According to SevenNet-l3i5 (machine-learned potential), In₂Al₂PSb₃ in Pmm2 has a shear modulus (VRH average) of 19.94 GPa, an E_VRH of 52.43 GPa, an isotropic Poisson ratio (VRH) of 0.315, a Vickers hardness (empirical model) of 3.011 GPa, a polycrystalline longitudinal sound velocity of 3.986 km s⁻¹ and a transverse acoustic velocity vT in polycrystalline form of 2.073 km s⁻¹.